First-principles data

| crystal | symmetry | system | method | remark | total magnetic moment per atom [μ_B/atom] |
|---|---|---|---|---|---|
| cubic Cr$_{4}$AgHgSe$_{8}$ | F$\bar{4}$3m | FM configuration | HSE06 | - | 0.8 |
| trigonal BaMoV$_{2}$O$_{8}$ | P$\bar{3}$m1 | - | MS2 | - | 0.2 |
| tetragonal Fe$_{5}$CoPd$_{2}$Ni$_{2}$ | P4/mmm | - | LDA | - | 1.7 |
| RuTiTaO6 | P42nm | - | WC | - | 0.1 |
| orthorhombic CrFCl$_{2}$ | Immm | under biaxial strain of +1% in the (001) plane | TASK | - | 0.8 |
| hexagonal Mn$_{6}$NiBi$_{2}$ | P$\bar{6}$2m | under biaxial strain of -2% in the (10$\bar{1}$0) plane | PBEsol | - | 0.0 |
| cubic TiMn$_{2}$Ga | Fm$\bar{3}$m | - | LDA (VWN) | doubtful | 0.8 |
| perovskite KNiF$_{3}$ | - | (001) biaxial strain, ε$_{∥}$ = +1.5%, ε$_{⊥}$ = 0 | WC | - | 0.0 |